Simulation summary

Compound	Symmetry	Method	Remark	Formation energy [eV/atom]
Pt2CuIn	P4/mmm	optB88-vdW	doubtful: it includes the strain energy of another functional's geometry	-0.31
TiWMoC2	R3m, rhombohedral	PET-MAD-S 1.6 (machine-learned potential)	-	-0.32